Within DFT (r2SCAN), P at the Σ3 (111)[1-10] symmetric tilt grain boundary in bcc Mo (interstitial, 1.45 solute atoms per nm²) is found to have a minimum P-Mo distance of 2.25 Å, a Bader charge qB of the P impurity of -1.06 e and an increase in normal expansion over the pure, solute-free grain boundary of 0.20 Å.